Task: estimate the r2SCAN meta-GGA result for a (021)-oriented MoAl₄ surface (Cm) (top layer Al, then Al and Al).
Answer: work function 4.30 eV